First-principles data

When a surface Ti atom (bonded to 8 Si, and to F of the adsorbate; level with the adsorbate-free surface's top heavy atom) beside intact adsorbed CF3 on TiSi2(001) (Strukturbericht C54, clean surface) (adsorbate coverage of 0.64 per nm²) is calculated with r2SCAN+rVV10 (remark: the thin slab distorts; the surface is metastable, as it has a lower form), the shortest Ti-Si bond distance is 2.57 Å, the distance from Ti to its farthest bonded Si neighbor is 2.96 Å and the Ti(surface)-F(adsorbate) bond distance is 2.24 Å.